Simulation summary

When bis(cyclopentadienyl)dimethylhafnium adsorbed on a full inhibitor layer of trimethoxy(propyl)silane (bound by Si(nPr)(OMe)3 + H* → SiC5H13O2* + CH4O; 2.5 per nm²), less one molecule per cell, on amorphous HfO2 with 6.7 OH per nm² (1.19 nm² cell, gas at 10 Pa) is calculated with transition-state theory on optB88-vdW//r2SCAN+rVV10 (remark: not checked against measurements; one patch of a glass that a learned potential made; with estimated vibrations), the log10 θeq of the intact molecule at 250 °C, neglecting reactions is -2.5.
When Zn and Si co-doped wurtzite AlN (16.7% and 16.7% of cation sites, respectively) (stress-free, one quasi-random Al32Zn8Si8N48 cell) is calculated with r2SCAN+rVV10, the mean qB(Al) is 2.50 e, the mean qB(Zn) is 1.11 e, the mean qB(Si) is 3.15 e and the mean qB(N) is -2.38 e.